Calculated properties

When TaMo2B2 in P4/mbm is calculated with DFT (r2SCAN), the lattice constant a is 6.099 angstrom and the cell parameter along the c axis is 3.176 angstrom.
When a S-on-Br substitution (S_Br) (site 3 of 4) in Sc7CBr12 in R3 (site fraction 1/24) is calculated with DFT (r2SCAN), the lattice constant a is 13.72 angstrom, the cell parameter along the c axis is 9.270 angstrom, the average distance from the dopant site to its 3 nearest neighbors is 2.550 angstrom and the relative change in volume per atom is -0.910 %.